Computed values

compound & space group & system & functional & remark & result \\
\hline
L12 ScPd₃ & Pm3̄m & - & optB88-vdW & - & density of states within about 0.2 eV of the Fermi level 0.711 states/eV per atom; mean Fermi velocity 3.561 10⁵ m/s; shear modulus (Hill average) 62.79 GPa; Young's modulus (Hill average) 165.8 GPa; elastic constant C11 207.3 GPa; elastic constant C12 127.1 GPa \\
FeRu & Pm3̄m & - & r²SCAN+rVV10 & - & density of states within about 0.2 eV of the Fermi level 1.099 states/eV per atom; mean Fermi velocity 3.147 10⁵ m/s; spin polarisation near the Fermi level 64.56 %; largest spin moment on one atom 3.125 μB \\
MoOS & P4/nmm & - & DFT-LDA & - & density of states within about 0.2 eV of the Fermi level 0.572 states/eV per atom \\
FePtPdNi & P2/m & uniaxial strain ε = +4.5% along [100] & DFT-LDA & - & density of states within about 0.2 eV of the Fermi level 1.107 states/eV per atom; mean Fermi velocity 2.982 10⁵ m/s; spin polarisation near the Fermi level -61.80 %; largest spin moment on one atom 2.966 μB \\
zinc-blende MnN & F4̄3m & under biaxial strain of +2% in the (110) plane, other dimensions fixed & DFT (PBE) & doubtful & density of states within about 0.2 eV of the Fermi level 0.596 states/eV per atom \\
Ag₇In₃ & P3m1 & +1.6% [0001] uniaxial strain, lateral dimensions fixed & LDA (VWN) & - & density of states within about 0.2 eV of the Fermi level 0.347 states/eV per atom \\
Ta₄WN₅ & P6̄m2 & +2% [0001] uniaxial strain, lateral dimensions fixed & DFT (PBEsol) & - & density of states within about 0.2 eV of the Fermi level 0.252 states/eV per atom; energy relative to the unstrained cell 9.816 meV/atom; uniaxial stress, positive in tension 14.63 GPa \\
LaB₅P & P4mm & - & DFT (PBE) & - & density of states within about 0.2 eV of the Fermi level 0.289 states/eV per atom \\
FePtSb & P6̄2m & - & AM05 & - & density of states within about 0.2 eV of the Fermi level 1.321 states/eV per atom; spin polarisation near the Fermi level -63.25 %; largest spin moment on one atom 2.646 μB \\
HfWN₂ & P6̄m2 & - & DFT-LDA & - & density of states within about 0.2 eV of the Fermi level 0.181 states/eV per atom; mean Fermi velocity 2.850 10⁵ m/s \\
HfMoN₂ & P6̄m2 & under biaxial strain of -0.75% in the (0001) plane & BLYP & - & density of states within about 0.2 eV of the Fermi level 0.614 states/eV per atom; mean Fermi velocity 2.650 10⁵ m/s \\
CoPt₃Si₄ & Pm & shear strain of +3% between the [010] and [001] directions & DFT (PBE) & - & density of states within about 0.2 eV of the Fermi level 0.290 states/eV per atom; energy relative to the unstrained cell 4.253 meV/atom; shear stress 3.095 GPa \\
cubic LaCoO₃ & - & pressure: 5 GPa & DFT (PBEsol) & - & density of states within about 0.2 eV of the Fermi level 0.816 states/eV per atom; spin polarisation near the Fermi level -80.06 % \\
HfZrCN & R3m & under biaxial strain of -3.6% in the (101̄0) plane, other dimensions fixed & DFT (PBE) & - & density of states within about 0.2 eV of the Fermi level 0.225 states/eV per atom; mean Fermi velocity 8.954 10⁵ m/s \\
B11 TiCu & - & - & r²SCAN+rVV10 & - & density of states within about 0.2 eV of the Fermi level 0.577 states/eV per atom; mean Fermi velocity 3.928 10⁵ m/s \\
MoReS3Se & - & sheet, +1.5% uniaxial strain along a shortest lattice vector & DFT-LDA & - & density of states within about 0.2 eV of the Fermi level 0.513 states/eV per atom \\